Simulation summary

Hf2TiMo9 (space group Immm) / HSEsol / volume 15.9 Å³/atom
Mg4SSe2Te (space group C2) / HSE / volume 26.9 Å³/atom
PdAl2 (space group Fm-3m) / GGA-PBEsol / volume 17.1 Å³/atom
Nb3W7 (space group C2/m) / r²SCAN / volume 16.5 Å³/atom